| compound | system | theory | remark | result |
|---|---|---|---|---|
| gas-phase electron-impact dissociative ionization e + GaI₃ → GaI₂⁺ + I + 2e | - | CCSD(T)//ωB97X-D3(BJ) | not checked against measurements | thermochemical threshold at 0 K 10.10 eV |
| m-ZrO₂(1̄11) hydroxylated with 4.5 bridging OH nm⁻² | reaction Ru(tmm)(CO)3 → RuC7H6O3* (in which its C bonds to the surface's O; Ru(tmm)(CO)3 = tricarbonyl(trimethylenemethane)ruthenium), lateral cell area: 1.33 nm² | optB88-vdW//r2SCAN+rVV10 | r2SCAN+rVV10 missed its lab check on barriers | activation energy Ea referenced to the adsorbed state 0.80 eV; ETS − E(separated reactants) -0.01 eV |
| amorphous Al₂O₃ with 7.2 F atoms/nm² | C atom (bonded to O and Co; C-O 1.18 Å, C-Co 1.67 Å) of intact adsorbed CoCp(CO)2, adsorption density 0.90 nm⁻² | r2SCAN ΔSCF on r2SCAN+rVV10 geometries | its lab check passed, but had no case like this; one small patch, and a learned potential made the glass; the surface is metastable, as it has a lower form; a bond of the surface opens | C 1s core-electron binding energy (CEBE) from the adsorbate-free substrate's vacuum level on a scale anchored to one measured line 293.48 eV |
| peroxide-type STH defect (q = +2) in a-InGaZnO (In/Ga/Zn = 2/1/2) | localized within a few Å of an O site at the valence band maximum, originally coordinated by one Zn (1.98 Å) and two In (2.13, 2.14 Å) | DD-PBE0 | a learned potential made the glass; not checked against measurements, and a related check on crystals missed; one site in one model | E_CBM - E(2+/0) 1.45 eV; E(2+/0) - E_VBM 1.77 eV |